Calculated properties

SnGeO (Ama2) by r2SCAN+rVV10 -> calculated density 6.06 g cm⁻³, energy relative to competing phases 86 meV atom⁻¹, atomisation energy per atom 4.35 eV/atom, density of states at the Fermi level 0.03 per eV per atom
W3SiN5 (P-62m) by r2SCAN meta-GGA -> calculated density 9.65 g cm⁻³, energy relative to competing phases 261 meV atom⁻¹, atomisation energy per atom 6.32 eV/atom, density of states at the Fermi level 0.16 per eV per atom
Tc2O3 (R-3c) by r2SCAN meta-GGA -> calculated density 7.93 g cm⁻³, atomisation energy per atom 5.54 eV/atom, density of states at the Fermi level 0.585 per eV per atom
SrBiCdFeO6 (R3) by r2SCAN+U -> calculated density 7.23 g cm⁻³, energy relative to competing phases 48 meV atom⁻¹
orthorhombic copper gold germanide CuAuGe (#25) by r2SCAN meta-GGA -> calculated density 10.61 g cm⁻³, energy relative to competing phases 103 meV atom⁻¹, atomisation energy per atom 3.67 eV/atom, density of states at the Fermi level 0.21 per eV per atom
monoclinic strontium zinc iodide Sr2ZnI6 (#7) by r2SCAN meta-GGA -> calculated density 4.47 g cm⁻³, energy relative to competing phases 69 meV atom⁻¹, atomisation energy per atom 2.87 eV/atom
CuPdO2 (P42/mmc) by r2SCAN+U -> calculated density 7.17 g cm⁻³, energy relative to competing phases 38 meV atom⁻¹, density of states at the Fermi level 0.13 per eV per atom
monoclinic gallium selenide Ga3Se4 (#10) by r2SCAN+rVV10 -> calculated density 4.90 g cm⁻³, energy relative to competing phases 29 meV atom⁻¹, atomisation energy per atom 3.50 eV/atom